DFT results

Al2AsPSe8 in C2 by rVV10 -> hole mass (harmonic mean over directions) 0.623 m_e, shear modulus (Hill average) 9.18 GPa, Young's modulus (Hill average) 24.02 GPa, Poisson's ratio (Hill average) 0.308, longitudinal speed of sound in a polycrystal 2.849 km/s
Cd2 Ge1 O4 in C2/m by rSCAN -> hole mass (harmonic mean over directions) 1.557 m_e
Ba2AgSb in R3m by r²SCAN -> hole mass (harmonic mean over directions) 0.921 m_e
Br2 Cl2 Cs2 Ge1 in I4/mmm by mBEEF -> hole mass (harmonic mean over directions) 0.318 m_e
Ba2 Hf2 O7 Sr1 in I4/mmm by WC (remark: doubtful) -> hole mass (harmonic mean over directions) 1.440 m_e
Hg2 Pb3 S1 Se4 in R3m by PBEsol -> hole mass (harmonic mean over directions) 0.629 m_e
La6 N2 O2 S1 Se3 in Cm by r2SCAN+D3(BJ)-ATM (remark: doubtful) -> hole mass (harmonic mean over directions) 1.535 m_e
Hg1 Pb4 S2 Se3 in R3m by vdW-DF2 (remark: doubtful: the gap is so narrow that the bands may be inverted) -> hole mass (harmonic mean over directions) 0.689 m_e
ordered Na0.5Li0.5SnCl3 in R3 by r²SCAN -> hole mass (harmonic mean over directions) 3.682 m_e, shear modulus (Hill average) 4.90 GPa, Young's modulus (Hill average) 12.66 GPa, elastic constant C11 20.44 GPa, elastic constant C12 12.01 GPa
YSc2In2N5 in R-3m by r2SCAN-L -> hole mass (harmonic mean over directions) 0.458 m_e
O6 Sb1 Y1 Zn2 in R3 by r2SCAN+D3(BJ) (remark: doubtful) -> hole mass (harmonic mean over directions) 4.309 m_e
Br6 K1 Sn2 Tl1 in R3 by vdW-DF-cx (remark: doubtful: it relaxed to a cell whose proportions differ from the given one's by over 8%) -> hole mass (harmonic mean over directions) 0.390 m_e, shear modulus (Hill average) 2.71 GPa, Young's modulus (Hill average) 7.74 GPa, highest zone-centre vibration of the computed cell 154.6 cm⁻¹, energy of mixing from TlSnBr3 and KSnBr3 in the R3c structure 0.368 meV/atom, Poisson's ratio (Hill average) 0.426
ordered MgS0.2Te0.8 in R3m by PBEsol -> hole mass (harmonic mean over directions) 0.474 m_e
InAl2NP2 in I-4m2 by WC (remark: doubtful: the gap is so narrow that the bands may be inverted) -> hole mass (harmonic mean over directions) 0.164 m_e
F6 Ga1 Ta1 in Fm-3m by WC -> hole mass (harmonic mean over directions) 0.891 m_e
F3 In1 Zn1 in Pm-3m by PBEsol -> hole mass (harmonic mean over directions) 1.461 m_e, shear modulus (Hill average) 28.61 GPa, Young's modulus (Hill average) 77.13 GPa, elastic constant C11 124.0 GPa, elastic constant C12 64.87 GPa
Au1 Na1 S2 in P4/mbm by PBEsol -> hole mass (harmonic mean over directions) 0.914 m_e, elastic constant C11 37.92 GPa, elastic constant C12 25.89 GPa, elastic constant C13 14.03 GPa, elastic constant C33 121.9 GPa
Al1 As3 B1 Ga1 In1 Sb1 in Pm by HSE06 -> hole mass (harmonic mean over directions) 0.172 m_e, energy of mixing from AlInGaBAs4 and AlInGaBSb4 in the Pm structure -10.7 meV/atom
As2 Ga1 In5 P4 in P1 by r²SCAN -> hole mass (harmonic mean over directions) 0.144 m_e, highest zone-centre vibration of the computed cell 333.3 cm⁻¹, energy of mixing from Ga3P2As and In3P2As in the C222 structure 10.55 meV/atom
Rb1 Sb1 Zn1 in P6_3/mmc by r²SCAN -> hole mass (harmonic mean over directions) 0.119 m_e
RhAlCl6 in C2 by mBEEF (remark: doubtful) -> hole mass (harmonic mean over directions) 2.991 m_e
B7 N1 P6 in I-4m2 by MGGAC -> hole mass (harmonic mean over directions) 0.323 m_e
LiInGeF6 in P312 by r2SCAN+SOC -> hole mass (harmonic mean over directions) 1.380 m_e
AgPbTeF in P4/nmm by mBJ -> hole mass (harmonic mean over directions) 0.777 m_e